Calculated properties

Compound & Space group & Functional & Maximum on-site magnetic moment [μB] & Saturation magnetisation μ_0M_s [T] & abs(P(E$_F$)) [%] & FM stabilisation energy against the most favourable competing order [meV per magnetic atom] \\
\hline
trigonal Sc-Co-Cu-Sn compound Sc$_2$CoCuSn$_2$ & P3m1 & r2SCAN & 1.53 & 0.00 & 0.00 & -77 \\